Computed values

CrNiO$_{3}$ [R$\bar{3}$] by r2SCAN meta-GGA → magnetization M 0.00 μB per atom